Computed values

crystal & symmetry & theory & remark & ΔH_mix relative to In3PAs2 (Pmm2) and In3PSb2 (Pmm2) [meV atom⁻¹] \\
\hline
In3PSbAs & Pmm2, orthorhombic & HSE06+D4 & doubtful: it includes the strain energy of another functional's geometry & 3.052 \\